First-principles data

When the (100) face of orthorhombic Hg3Cd2Te5 (space group #44) (6.9 Å slab) is calculated with PBEsol+D3 (remark: doubtful: it includes the strain energy of another functional's geometry), the surface energy is 0.43 J/m2. When the (010) face of orthorhombic Pt2FeZr5 (space group #55) (10.3 Å slab) is calculated with hybrid DFT (HSE06) (remark: doubtful: it includes the strain energy of another functional's geometry), the surface energy is 1.78 J/m2. We ran MACE-MPA-0 (machine-learned potential) on the (100) face of orthorhombic TaScO4 (space group #31) (5.9 Å slab) and found that its surface energy is 0.50 J/m2. We ran WC on the (010) surface of Y2PdGe (space group Amm2) (3.9 Å film) (remark: doubtful: it includes the strain energy of another functional's geometry) and found that its surface energy is 1.46 J/m2. We ran BLYP on the (10-10) surface of MgSc2SnO6 (space group P-3m1) (11.6 Å film) (remark: doubtful: it includes the strain energy of another functional's geometry) and found that its surface energy is 0.46 J/m2. When the (110) face of tetragonal CdKRbO2 (space group #107) (11.3 Å slab) is calculated with MACE-MPA-0 (machine-learned potential), the surface energy is 0.16 J/m2. We ran r2SCAN+SOC on the (11-20) face of rhombohedral Ga2In3P4Sb (space group #160) (4.1 Å slab) and found that its surface energy is 0.44 J/m2. We ran DFT-PBEsol on the (11-20) surface of CoAs2O6 (space group P-31m) (4.8 Å film) (remark: not the ground state) and found that its surface energy is 1.07 J/m2. We ran hybrid DFT (HSE06) on the (110) face of tetragonal Ca3BaSe4 (space group #123) (9.2 Å slab) and found that its surface energy is 0.30 J/m2. We ran DFT-PBEsol on the (010) face of orthorhombic Ga2CrSb2 (space group #72) (5.8 Å slab) and found that its surface energy is 0.36 J/m2. When the (10-10) face of hexagonal SnY2N (space group #194) (15.1 Å slab) is calculated with PET-OMat-S (machine-learned potential), the surface energy is 1.07 J/m2. When the (010) surface of InAlS2 (space group Ima2) (13.5 Å film) is calculated with DFT (LDA) (remark: doubtful: it includes the strain energy of another functional's geometry), the surface energy is 0.48 J/m2. We ran EAM (force field) on the (110) face of orthorhombic Al5Cu (space group #47) (6.7 Å slab) and found that its surface energy is 0.95 J/m2. When the (11-20) face of trigonal Al2Nb3ZrC2 (space group #156) (7.8 Å slab) is calculated with optB88-vdW (remark: doubtful: it includes the strain energy of another functional's geometry), the surface energy is 2.63 J/m2. When the (11-20) face of AlB2-type TaB2 (space group #191) (7.7 Å slab) is calculated with BLYP (remark: doubtful: it includes the strain energy of another functional's geometry), the surface energy is 1.44 J/m2. When the (110) face of tetragonal FeCrNbTa (space group #99) (8.6 Å slab) is calculated with HISS (remark: doubtful: it includes the strain energy of another functional's geometry), the surface energy is 2.15 J/m2. We ran DFT-PBEsol on the (0001) surface of Au2AgZn4 (space group R-3m) (6.9 Å film) and found that its surface energy is 1.05 J/m2. We ran DFT (r2SCAN) on the (100) surface of Y2Al3Si2 (space group C2/m) (5.0 Å film) and found that its surface energy is 1.24 J/m2. When the (110) face of monoclinic Mo6WTa2 (space group #12) (8.4 Å slab) is calculated with DFT (r2SCAN), the surface energy is 3.37 J/m2. We ran PET-OMat-S (machine-learned potential) on the (11-20) face of hexagonal Nb3TaC2N2 (space group #187) (6.0 Å slab) and found that its surface energy is 2.62 J/m2. When the (001) face of TiNiSi-type SnPdLa (11.9 Å slab) is calculated with optB88-vdW (remark: doubtful: it includes the strain energy of another functional's geometry), the surface energy is 1.36 J/m2. We ran hybrid DFT (HSE06) on the (100) surface of CaPt2AlGe (space group P4/nmm) (8.2 Å film) (remark: doubtful: it includes the strain energy of another functional's geometry) and found that its surface energy is 1.06 J/m2. When the (111) face of cubic Sn2Ti6O (space group #225) (14.3 Å slab) is calculated with DFT (r2SCAN), the surface energy is 1.66 J/m2. We ran DFT-PBEsol on the (110) face of orthorhombic AgCa2 (space group #62) (5.3 Å slab) and found that its surface energy is 0.59 J/m2.